Within r2SCAN+rVV10, monoclinic Tl6I5Br [C2/m] is found to have a NN Tl–Br separation of 3.31 Å and a NN Tl–I separation of 3.45 Å.
monoclinic K3CuZn2F9 [C2/m] was studied in r2SCAN+U, where its NN Cu–F separation equals 1.90 Å, its NN Zn–F separation equals 2.00 Å and its NN K–F separation equals 2.80 Å.
tetragonal Ti2MnIr2PdAl2 [P-4m2] was studied in r2SCAN, where its NN Ti–Ir separation equals 2.57 Å, its NN Ti–Mn separation equals 2.57 Å, its NN Ir–Al separation equals 2.60 Å, its NN Mn–Al separation equals 2.60 Å and its NN Pd–Al separation equals 2.64 Å.
Within r2SCAN, Mo2CoPt [Pmmm] is found to have a minimum Mo–Mo interatomic distance of 2.50 Å, a NN Mo–Co separation of 2.68 Å and a minimum Pt–Pt interatomic distance of 2.70 Å.
Within r2SCAN, Mo2Ni [I4/mmm] is found to have a minimum Mo–Mo interatomic distance of 2.61 Å and a minimum Ni–Ni interatomic distance of 2.61 Å.
tetragonal La4Zn3Sb8 [I-42m] was studied in r2SCAN+rVV10, where its NN Zn–Sb separation equals 2.72 Å, its minimum Sb–Sb interatomic distance equals 3.12 Å and its NN La–Sb separation equals 3.33 Å.
orthorhombic V6AlSb [Amm2] was studied in r2SCAN, where its minimum V–V interatomic distance equals 2.48 Å, its NN V–Al separation equals 2.61 Å and its NN V–Sb separation equals 2.66 Å.
tetragonal La5Zn4Sn [P4/mmm] was studied in r2SCAN, where its NN La–Zn separation equals 3.21 Å and its NN La–Sn separation equals 3.42 Å.
Within r2SCAN+rVV10, trigonal La3Bi2Se [P-3m1] is found to have a NN La–Se separation of 3.13 Å and a NN La–Bi separation of 3.26 Å.
Within r2SCAN, Hf3N [R-3c] is found to have a NN Hf–N separation of 2.23 Å.
AgBi5S8 [F-43m] was studied in r2SCAN+rVV10, where its NN Ag–S separation equals 2.60 Å and its NN Bi–S separation equals 2.66 Å.
Within r2SCAN+U, orthorhombic RbSr2PuO5 [Immm] is found to have a NN Pu–O separation of 2.13 Å, a NN Sr–O separation of 2.42 Å and a NN Rb–O separation of 3.17 Å.
CaMgSb [I4/mmm] was studied in r2SCAN+rVV10, where its NN Mg–Sb separation equals 3.07 Å and its NN Ca–Sb separation equals 3.19 Å.
Within r2SCAN, hexagonal AuInO2 [P63/mmc] is found to have a NN Au–O separation of 2.05 Å and a NN In–O separation of 2.18 Å.
Within r2SCAN, NbPd2Pt2 [C2/m] is found to have a NN Nb–Pt separation of 2.75 Å and a minimum Pd–Pd interatomic distance of 2.76 Å.
orthorhombic La2Rh2H5 [Imma] was studied in r2SCAN, where its NN Rh–H separation equals 1.85 Å and its NN La–H separation equals 2.62 Å.